Computed values

glassy Bi0.35Al0.19Te0.46O1.73
functional: r²SCAN+rVV10
remark: a learned potential made the glass; this method failed its lab check; its conductivities tend to be low
Allen–Feldman thermal conductivity κAF at T = 600 K: 0.539 W/mK

glassy In0.4Ga0.33Zn0.27O1.36
functional: r²SCAN+rVV10
remark: a learned potential made the glass
ion-clamped dielectric constant: 4.10
total static dielectric constant: 13.6